Calculated properties

| Formula | Symmetry | Case | Method | Remark | Result |
|---|---|---|---|---|---|
| (10-10)-oriented β-Si3N4 with surface concentrations of 4.5 × 10¹⁴ NH2/cm² and 4.5 × 10¹⁴ NH/cm² | - | Al atom (bonded to 3 C, and to N of the surface) of intact adsorbed AlMe3, surface concentration Γ = 0.76 nm⁻² | r2SCAN ΔSCF on r2SCAN+rVV10 geometries | its lab check passed, but had no case like this; its calibration, in a metal, may not carry over | Al 2p3/2 binding energy (referenced to the vacuum level of the adsorbate-free surface, calibrated to one measured line) 76.53 eV |
| amorphous indium gallium oxide with an atomic In:Ga ratio of 2:1 | - | In atom (bonded to 5 O; 3.15 Å from the defect) at an O vacancy (charge +2; the missing O was bonded to 2 In and 1 Ga; nearest metals In at 2.2 Å, In at 2.2 Å, Ga at 2.9 Å, In at 3.1 Å and Ga at 3.2 Å) | r²SCAN | not checked against measurements; a learned potential made the glass; without the cell's charged background, about 0.2 eV higher per unit of positive charge; with the core hole its sign may differ | In 1s BE shift (initial state only) vs. mean In BE of the defect-free film 0.11 eV; initial-state In 1s core-level binding energy shift relative to the same atom in the defect-free structure -0.15 eV |
| fluorite calcium difluoride | - | calcium-site strontium (SrCa), best-case growth conditions for incorporation, μ_Sr = 0 eV and μ_Ca = -0.02 eV with the elemental standard states as zero | r2SCAN with HSE06 band edges | not checked against measurements | formation energy E_f of the defect with charge 0 for a Fermi level at the top of the valence band 0.19 eV; formation energy (EF = Eg/2) 0.19 eV |
| bare AlN(10-10) | - | etch step (*F)(*NH)AlF2 → the surface without it + AlF3(g) (AlF3 leaving; once the site has reacted with 3 HF), 0.93 nm² cell | RPBE//r2SCAN+rVV10 | not checked against measurements; a higher saddle may lie on the way; it's only for a move to another site; the saddle may be that of another motion | activation energy relative to an intermediate 0.15 eV; Ea,rev (from adsorbed products) 0.24 eV; overall energy barrier (largest increase from any state to a subsequent one, including desorption) 2.98 eV |
| 2H-MoS2 (P63/mmc) with As on 1.56% of the S sites (5.8×10²⁰ cm⁻³) | - | bulk layered crystal, periodic array of neutral dopants, at the undoped r2SCAN+rVV10 lattice, no spin-orbit coupling | HSE06 on r2SCAN+rVV10 geometries | not checked against measurements | band velocity at the Fermi surface normalized to the undoped band's (corrected for the dopant array's band folding) 0.99; spectral weight retained by the unfolded band at EF 87 %; proportion of the band's wavefunction weight on As sites at E = EF 3.3 %; percentage contribution of the replaced atom to the undoped band at the Fermi level 0.5 % |
| reaction Ni(tmeda)Cl2* + SiI3* → Ni(tmeda)Cl* + SiClI3* on Ni/Si-terminated NiSi(010) (axes b < a < c) | - | tmeda: tetramethylethylenediamine | optB88-vdW//rev-vdW-DF2 | the same calculation in rev-vdW-DF2 missed its lab check; an adsorbate has partly split; the surface itself rearranges; a reactant or product has no intact minimum; further bonds break past the saddle | transition-state energy relative to the separately adsorbed reactants 0.62 eV |
| splitting of chemisorbed CH2CHNCH2 into adsorbed CH2CHNCH and a hydrogen adatom on Al-terminated NiAl(100) | - | - | r2SCAN+rVV10//rev-vdW-DF2 | the same calculation in rev-vdW-DF2 missed its lab check | activation energy from the adsorbed reactant 1.10 eV; transition-state energy referenced to the vapour-phase reactant -2.57 eV |
| Gd-doped monoclinic HfO2 (P21/c) with Gd on 6.25% of cation sites and charge-compensating vacancies on 1.56% of O sites | - | film constrained in plane to the (001) net of the polar phase, biaxially strained by -2%, own lowest-energy orientation, alloy modeled by one Hf30Gd2O63 SQS | HSE06 on r2SCAN+rVV10 geometries | not checked against measurements; 4f levels left out | energy of the highest filled state with respect to the polar Pca2_1 film's, with the anions as the alignment reference -0.08 eV; conduction band minimum relative to that of the polar Pca21 film (aligned at the anions) 0.43 eV |
| polar-oriented GaN with SiO2 overlayers | - | O atom (bonded to 1 Si at 1.60 Å and 1 Ga at 1.80 Å with an angle of 118°; 5.2 Å from the defect's centre; 1.1 Å into the amorphous SiO2 from the interface at the Ga face (0001) of GaN) at an O vacancy with added H (charge -1; 0.9 Å into the amorphous SiO2 from the interface at the Ga face (0001) of GaN) in a stack | r2SCAN ΔSCF on HSE06 geometries | atoms' shifts narrowly missed their lab check; one small model of the interface; atoms move off their sites | O 1s BE shift vs. the same atom without the defect -0.32 eV |
| amorphous In-Ga-Zn-O (In:Ga:Zn = 1:1:2) | - | Zn atom (bonded to 4 O and 1 H; to 3 O without the defect; 1.78 Å from the defect) at an O vacancy with one H 2.1 Å away (charge -1; as H on metal; the missing O was bonded to 2 Ga and 1 Zn; the metals nearest to the vacant site are Ga at 1.4 Å, Ga at 1.4 Å, Zn at 2.1 Å, In at 3.1 Å and Zn at 3.1 Å) | r²SCAN | not checked against measurements; a learned potential made the glass; metals trap two of the electrons, and in HSE06 such forms are almost never as stable as charge +1; without the cell's charged background, about 0.2 eV higher per unit of positive charge; with the core hole its sign may differ | Zn 1s BE shift (initial state only) vs. mean Zn BE of the defect-free film -0.05 eV; initial-state Zn 1s core-level binding energy shift relative to the same atom in the defect-free structure -0.85 eV |
| carborundum | P63mc | B4 structure, fully relaxed (pure) shear in the (10-10)[-12-10] system | r²SCAN | - | stored elastic energy under 21% shear deformation 276.4 meV/atom; stored elastic energy under 24.5% shear deformation 362.0 meV/atom; stored elastic energy under 28% shear deformation 452.2 meV/atom; stored elastic energy under 31.5% shear deformation 542.6 meV/atom; stored elastic energy under 35% shear deformation 630.0 meV/atom |
| amorphous In-Ga-Zn-O (In:Ga:Zn = 3:2:1) | - | Ga atom (bonded to 4 O; 3.10 Å from the defect) at an O vacancy holding one H (charge -1; as H on metal; the missing O was bonded to 2 In and 1 Ga; nearest metals Ga at 1.7 Å, In at 1.8 Å, In at 2.2 Å, Ga at 3.1 Å and Ga at 3.4 Å) | r²SCAN | such values missed their lab check; a learned potential made the glass; it may ionize in a larger cell; metals trap two of the electrons, and in HSE06 such forms are almost never as stable as charge +1 | quadrupole interaction constant C_Q of the ⁷¹Ga nucleus -18.8 MHz; η (EFG) 0.53 |